r2SCAN meta-GGA run on 2H AlCu3 martensite finished: energy of formation = -0.2 eV per atom [measured: AlCu3 (phase not stated): formation enthalpy = -16.8 kcal/mol (298 K)]
GGA-PBE run on rock-salt LaP (Fm-3m) finished: energy of formation = -1.6 eV per atom [measured: formation enthalpy = -72.2 kcal/mol (NaCl type)]
r2SCAN meta-GGA run on GaInCd3GeO8 (Cm) (remark: doubtful: it includes the strain energy of another functional's geometry) finished: energy of formation = -1.5 eV per atom
GGA-PBEsol run on Al4N3P (P3m1) finished: energy of formation = -1.0 eV per atom
SevenNet-0 (machine-learned potential) run on MgCd3S4 (P21/m) finished: energy of formation = -0.7 eV per atom
PW91 run on SnSi7 (Cmm2) (remark: doubtful: it includes the strain energy of another functional's geometry) finished: energy of formation = 0.2 eV per atom
DFT-LDA run on InScYN3 (C2/m) finished: energy of formation = -1.5 eV per atom
rev-vdW-DF2 run on Ni2SbTe2 (P63/mmc) finished: energy of formation = -0.3 eV per atom
GGA-PBE run on RuSeTe (Pmn2_1) finished: energy of formation = -0.3 eV per atom
PBE+D3(BJ) run on GaInO3 (R-3) (remark: doubtful: it includes the strain energy of another functional's geometry) finished: energy of formation = -1.7 eV per atom
SevenNet-l3i5 (machine-learned potential) run on Li2SbAsO6 (R3) finished: energy of formation = -1.6 eV per atom
DFT-LDA run on SnSiGe2 (P3m1) (remark: doubtful: it includes the strain energy of another functional's geometry) finished: energy of formation = 0.1 eV per atom